First-principles data

At the MGGAC level, Ca<sub>2</sub>PF (010) (No. 59) (10.6 Å film) shows a conduction band minimum below the vacuum level of 1.7 eV.
According to LAK, the (11-20) surface of KBiS2 (P-3m1) (8.1 Å film) has a conduction band minimum below the vacuum level of 2.3 eV.
At the AM05 level, the (110) surface of HfV2O6 (C2/m) (12.9 Å film) shows a conduction band minimum below the vacuum level of 4.2 eV.
At the HSE06 hybrid DFT level, a (100) surface slab of ordered Cd<sub>0.6</sub>Zn<sub>0.4</sub>S (about 8 Å thick ({110} on the underlying cubic axes), with O for the outermost S) shows a conduction band minimum below the vacuum level of 4.1 eV.
At the HSE06+D3(BJ) level, a freestanding sheet of La<sub>2</sub>PbI<sub>2</sub> (No. 164) (1 layer) shows a conduction band minimum below the vacuum level of 4.0 eV.
At the HSE06 hybrid DFT level, a (010) surface slab of ordered Mg<sub>0.5</sub>Cd<sub>0.5</sub>S (about 13 Å thick, with Sn for the outermost Mg) shows a conduction band minimum below the vacuum level of 2.9 eV.
According to mBEEF, the (100) surface of SrIn2I4 (C2/m) (12.2 Å film) has a conduction band minimum below the vacuum level of 3.3 eV.
At the GGA-PBEsol level, Ga<sub>2</sub>AlBAs<sub>4</sub> (11-20) (No. 160) (5.8 Å film) shows a conduction band minimum below the vacuum level of 4.6 eV.
At the GGA-PBEsol level, a freestanding sheet of PdSeO<sub>3</sub> shows a conduction band minimum below the vacuum level of 4.3 eV.
At the DFT-LDA level, Rb<sub>2</sub>HOCl (010) (No. 11) (6.6 Å film) shows a conduction band minimum below the vacuum level of 1.1 eV.
According to HSEsol, the (100) surface of Cu2GeSe3 (Cmc21) (5.8 Å film) has a conduction band minimum below the vacuum level of 4.2 eV.
At the r2SCAN+rVV10 level, a freestanding sheet of MgSnGe<sub>2</sub>O<sub>6</sub> (No. 146) (1 layer) (remark: doubtful) shows a conduction band minimum below the vacuum level of 2.2 eV.
According to DFT-LDA, the (010) surface of SrHN (Pnma) (5.8 Å film) has a conduction band minimum below the vacuum level of 1.5 eV.
According to PBEsol+D3(BJ), a freestanding sheet of ZnTe (No. 166) (3 layers) has a conduction band minimum below the vacuum level of 4.3 eV. Experiment gives ZnTe (cubic, F-43m) an electron affinity of 3.5 eV.
At the HSE06 hybrid DFT level, ordered Mg<sub>0.2</sub>Zn<sub>0.8</sub>Se<sub>0.8</sub>Te<sub>0.2</sub> (010) (No. 44) (8.2 Å film) shows a conduction band minimum below the vacuum level of 3.4 eV.
According to r2SCAN meta-GGA, ordered Mg<sub>0.6</sub>Hg<sub>0.4</sub>Se (100) (No. 119) (8.5 Å film) has a conduction band minimum below the vacuum level of 4.3 eV.
At the HSE06 hybrid DFT level, a (001) surface slab of RbTiSe<sub>2</sub> (about 8 Å thick (on the ordered crystal's own axes), with Te for the outermost Se) shows a conduction band minimum below the vacuum level of 4.0 eV.
According to GGA-PBEsol, La<sub>2</sub>Ti<sub>2</sub>O<sub>7</sub> (110) (No. 12) (11.6 Å film) has a conduction band minimum below the vacuum level of 2.1 eV.
According to HISS+SOC, a freestanding sheet of Sn<sub>2</sub>PtSe<sub>6</sub> (No. 12) (1 layer) (remark: doubtful: this k-mesh is coarse for a metal) has a conduction band minimum below the vacuum level of 4.5 eV.
At the mBEEF level, YTlGeBr<sub>6</sub> (11-20) (No. 149) (14.4 Å film) shows a conduction band minimum below the vacuum level of 3.2 eV.
At the r2SCAN meta-GGA level, the (11-20) surface of ZnAlPS (R3m) (5.7 Å film) shows a conduction band minimum below the vacuum level of 4.4 eV.
At the BEEF-vdW level, the (11-20) surface of Cd3Hg2SeTe4 (R3m) (4.5 Å film) shows a conduction band minimum below the vacuum level of 3.9 eV.
According to GGA-PBEsol, R-Nb<sub>2</sub>O<sub>5</sub> (010) (3.8 Å film) has a conduction band minimum below the vacuum level of 4.1 eV. As measured, Nb2O5 (phase not stated) has an electron affinity of 4.25 eV (from conduction band minimum versus vacuum).
At the GGA-PBEsol level, foordite SnNb<sub>2</sub>O<sub>6</sub> (001) (8.3 Å film) shows a conduction band minimum below the vacuum level of 4.6 eV.